Relaxed structures from a DFT study of SiH2(NEt2)2 adsorbed on fluorinated rutile SnO2(110), with 4.7 terminal F and 4.7 bridging F per nm²

They can include metastable forms and reference structures, such as a clean host or a free molecule. Learned potentials proposed many of the starting structures, and made any amorphous part.

A slab (C8F32H22N2O112SiSn64, net moment 0.1 μB), relaxed in r2SCAN+rVV10 with the first 104 atoms held:
241
Lattice="14.4465 0 0 -6.2327 11.8843 0 0 0 38" pbc="T T F"
F 0.001 -0.001 5
F 2.834 1.485 5
F 5.666 2.97 5
F 8.499 4.456 5
F -3.115 5.941 5
F -0.283 7.427 5
F 2.55 8.912 5
F 5.382 10.398 5
F 7.221 0.004 5.769
F 10.053 1.489 5.769
F -1.56 2.974 5.769
F 1.272 4.46 5.769
F 4.104 5.946 5.769
F 6.937 7.431 5.769
F -4.677 8.917 5.769
F -1.844 10.402 5.769
Sn -0.003 0.004 6.896
Sn 2.83 1.49 6.896
Sn 5.662 2.975 6.896
Sn 8.495 4.461 6.896
Sn -3.119 5.946 6.896
Sn -0.287 7.432 6.896
Sn 2.546 8.918 6.896
Sn 5.378 10.403 6.896
O 12.404 0.45 7.004
O 4.869 1.046 7.01
O 0.79 1.935 7.004
O 7.701 2.531 7.01
O 3.623 3.421 7.004
O 10.534 4.017 7.01
O 6.455 4.906 7.004
O -1.08 5.502 7.01
O 9.288 6.392 7.004
O 1.752 6.988 7.01
O -2.326 7.877 7.004
O 4.585 8.473 7.01
O 0.506 9.363 7.004
O 7.417 9.959 7.01
O 3.339 10.848 7.004
O -4.197 11.444 7.01
Sn 8.637 0.747 7.099
Sn 11.469 2.233 7.099
Sn -0.145 3.718 7.099
Sn 2.688 5.204 7.099
Sn 5.52 6.689 7.099
Sn 8.353 8.175 7.099
Sn -3.261 9.661 7.099
Sn -0.429 11.146 7.099
O 7.22 0.006 8.351
O 10.052 1.491 8.351
O -1.562 2.977 8.351
O 1.271 4.463 8.351
O 4.103 5.948 8.351
O 6.936 7.434 8.351
O -4.678 8.919 8.351
O -1.845 10.405 8.351
O -0.003 0.005 8.982
O 2.829 1.491 8.982
O 5.662 2.977 8.982
O 8.494 4.462 8.982
O -3.12 5.948 8.982
O -0.287 7.433 8.982
O 2.546 8.919 8.982
O 5.378 10.404 8.982
Sn 1.414 0.747 10.277
Sn 4.246 2.232 10.277
Sn 7.079 3.718 10.277
Sn 9.912 5.204 10.277
Sn -1.702 6.689 10.277
Sn 1.13 8.175 10.277
Sn 3.963 9.66 10.277
Sn 6.795 11.146 10.277
Sn 7.221 0.004 10.414
O 5.2 0.414 10.362
O 12.073 1.081 10.362
Sn 10.053 1.49 10.414
O 8.033 1.899 10.362
O 0.459 2.567 10.362
Sn -1.561 2.976 10.414
O 10.865 3.385 10.362
O 3.292 4.052 10.362
Sn 1.272 4.461 10.414
O -0.749 4.87 10.362
O 6.125 5.538 10.362
Sn 4.104 5.947 10.414
O 2.084 6.356 10.362
O 8.957 7.024 10.362
Sn 6.937 7.432 10.414
O 4.916 7.842 10.362
O -2.657 8.509 10.362
Sn -4.677 8.918 10.414
O 7.749 9.327 10.362
O 0.176 9.995 10.362
Sn -1.845 10.403 10.414
O -3.865 10.813 10.362
O 3.008 11.48 10.362
O -0.003 0.005 11.594
O 2.83 1.49 11.594
O 5.662 2.976 11.594
O 8.495 4.461 11.594
O -3.119 5.947 11.594
O -0.286 7.433 11.594
O 2.546 8.918 11.594
O 5.378 10.404 11.594
O 7.229 0.008 12.462
O 10.056 1.493 12.475
O 12.877 2.973 12.467
O 1.27 4.464 12.461
O 4.101 5.95 12.462
O 6.938 7.435 12.463
O -4.678 8.919 12.465
O -1.848 10.401 12.46
Sn 0 0.007 13.628
Sn 2.829 1.491 13.628
Sn 5.66 2.977 13.625
Sn 8.493 4.462 13.628
Sn 11.326 5.947 13.627
Sn -0.29 7.432 13.621
Sn 2.547 8.919 13.619
Sn 5.381 10.406 13.625
O 12.426 0.415 13.715
O 4.849 1.082 13.707
O 0.811 1.901 13.705
O 7.681 2.568 13.716
O 3.64 3.385 13.706
O 10.513 4.053 13.72
O 6.472 4.871 13.705
O -1.101 5.539 13.706
O 9.306 6.356 13.706
O 1.731 7.025 13.714
O -2.308 7.843 13.701
O 4.567 8.511 13.708
O 0.526 9.325 13.709
O 7.401 9.996 13.71
O 3.36 10.813 13.713
O -4.212 11.481 13.707
Sn 8.645 0.753 13.787
Sn 11.465 2.231 13.801
Sn -0.147 3.719 13.766
Sn 2.684 5.204 13.772
Sn 5.522 6.691 13.768
Sn 8.354 8.176 13.778
Sn -3.263 9.66 13.776
Sn -0.429 11.146 13.755
O 7.212 0.001 15.07
O 10.05 1.484 15.132
O -1.548 2.979 15.087
O 1.269 4.46 15.087
O 4.106 5.946 15.08
O 6.935 7.431 15.088
O -4.676 8.918 15.093
O -1.838 10.403 15.083
O 0.017 0.004 15.709
O 2.828 1.493 15.714
O 5.646 2.985 15.707
O 8.483 4.473 15.709
O -3.125 5.967 15.705
O -0.303 7.433 15.701
O 2.55 8.914 15.697
O 5.389 10.404 15.704
Sn 7.069 3.721 16.942
Sn 9.909 5.208 16.942
Sn 1.125 8.171 16.908
Sn 3.97 9.663 16.926
Sn 6.807 11.15 16.943
Sn 1.417 0.751 16.961
Sn 4.242 2.238 16.952
Sn -1.711 6.689 16.952
Sn 7.21 0.013 17.123
O 5.18 0.448 17.096
O 12.121 1.046 17.068
O 7.979 1.93 17.079
O 0.484 2.54 17.12
O 10.859 3.443 17.059
O 3.305 4.022 17.098
O -0.767 4.911 17.095
O 6.136 5.504 17.101
Sn 4.103 5.948 17.144
O 2.065 6.396 17.073
O 8.971 6.988 17.098
O 4.895 7.877 17.087
O -2.634 8.478 17.094
O 7.731 9.363 17.09
O 0.204 9.962 17.096
O -3.875 10.851 17.099
O 2.994 11.415 17.089
Sn 10.056 1.491 17.238
Sn -1.559 2.98 17.156
Sn 1.269 4.468 17.164
Sn 6.937 7.435 17.164
Sn -4.677 8.919 17.17
Sn -1.847 10.402 17.153
F 2.839 1.493 18.311
F 5.652 2.98 18.305
F 8.499 4.437 18.298
F -3.123 5.957 18.302
F -0.276 7.44 18.294
F 2.569 8.862 18.288
F 5.371 10.416 18.293
F -6.224 11.883 18.305
H 10.048 1.493 18.944
F 7.212 0.039 19.08
F 12.817 2.958 19.073
F 1.267 4.554 19.086
F 4.062 5.955 19.072
F 6.902 7.442 19.08
F -4.668 8.923 19.082
F -1.792 10.394 19.078
H 0.649 9.567 19.721
H 2.411 6.857 20.134
F 3.033 10.782 20.209
H 4.939 8.771 20.431
H 0.801 7.421 20.554
Si 1.688 10.043 20.621
H 4.675 7.106 20.941
C 1.8 7.258 20.962
H -0.949 10.684 21.098
H 8.409 1.411 21.21
C 4.787 8.128 21.297
N 2.359 8.554 21.311
H 1.268 5.337 21.679
H 5.677 8.189 21.924
N 0.968 10.94 21.884
H 6.911 1.761 22.075
C 1.768 6.222 22.071
C 3.571 8.589 22.108
C -0.481 10.895 22.062
C 7.93 1.389 22.189
H 5.423 0.008 22.37
H 2.769 5.923 22.38
H 3.729 9.614 22.447
C 1.704 11.851 22.748
H -0.643 8.855 22.759
H 2.738 11.508 22.839
H 8.469 2.056 22.863
H 1.217 6.585 22.942
H 3.44 7.958 22.991
C -0.913 9.858 23.094
H -1.995 9.892 23.227
H 1.262 11.825 23.749
H -0.44 10.036 24.062

The free adsorbate (C8H22N2Si), relaxed in r2SCAN+rVV10:
33
C8H22N2Si
Si -0.325 -0.169 1.225
H 0.17 0.758 2.276
H -1.091 -1.272 1.875
C -0.238 2.64 -0.241
C -1.063 1.514 -0.841
N -1.468 0.508 0.139
C -2.776 -0.082 -0.107
C -3.931 0.808 0.337
H -0.793 3.145 0.551
H 0.695 2.266 0.187
H 0.021 3.371 -1.009
H -1.965 1.939 -1.289
H -0.499 1.046 -1.664
H -2.879 -0.316 -1.177
H -2.835 -1.035 0.425
H -3.894 1.782 -0.154
H -3.888 0.973 1.414
H -4.892 0.348 0.094
C 3.388 0.177 -0.136
C 2.444 -0.418 0.902
N 1.1 -0.652 0.398
C 0.978 -1.55 -0.743
C 1.448 -2.975 -0.47
H 2.967 1.089 -0.564
H 3.587 -0.519 -0.952
H 4.347 0.423 0.325
H 2.887 -1.341 1.303
H 2.36 0.269 1.748
H -0.078 -1.566 -1.036
H 1.521 -1.144 -1.605
H 2.517 -3.008 -0.249
H 0.914 -3.401 0.381
H 1.272 -3.609 -1.341
